DFT results

[r2SCAN] EuPdCuP2 [I-4m2]: density of states at the Fermi level = 0.37 per eV per atom
[r2SCAN] Y4TaN5 [I4]: density of states at the Fermi level = 0.22 per eV per atom
[r2SCAN] Ta3Be2 [P4/mbm]: density of states at the Fermi level = 0.69 per eV per atom
[r2SCAN] La2Rh4CuP3 [P-4m2]: density of states at the Fermi level = 0.42 per eV per atom
[r2SCAN] HfFe3P2 [C2/m]: density of states at the Fermi level = 0.37 per eV per atom
[r2SCAN] Hf2TiNi2Pd2P4 [Pm]: density of states at the Fermi level = 0.14 per eV per atom
[r2SCAN] ScCo4Sb2 [P42/mnm]: density of states at the Fermi level = 0.50 per eV per atom
[r2SCAN] LaZn2Ge [P4/mmm]: density of states at the Fermi level = 0.39 per eV per atom